DFT results

[r2SCAN+rVV10] Ag2CuAsO4 [P1]: magnetization M = 0.0 μB per atom
[DFT-r2SCAN] GaNb5O12 [P-1]: mean atomic volume = 11 Å³ per atom